Calculated properties

When a film with its surfaces parallel to the (010) planes of Ag$_{5}$Cu (~8 Å thick ({11-20} of the parent hexagonal lattice)) is calculated with r2SCAN meta-GGA, the density of states within about 0.2 eV of the Fermi level is 0.278 states/eV per atom.
When the (110) facet of tetragonal AgCu$_{9}$ (P4/mmm, #123) (5.5 Å thick film) is calculated with HSE06 hybrid DFT, the calculated band gap is 0.0 eV.
We ran r2SCAN+D3(BJ) on a neutral vacancy on the P sublattice ($\mathrm{V_{P}}$) (next to 2 Al and 2 In) in monoclinic In$_{2}$Al$_{3}$P$_{2}$As$_{3}$ (Cm, #8) (30-atom host supercell) (remark: doubtful) and found that its net spin moment of the cell is 0.000 μB and its largest spin moment on one atom is 0.000 μB.
We ran r2SCAN meta-GGA on the (11-20) facet of hexagonal Ti$_{4}$AuGaC$_{2}$ (P-6m2, #187) (6.1 Å thick film) and found that its surface energy is 2.3 J/m2.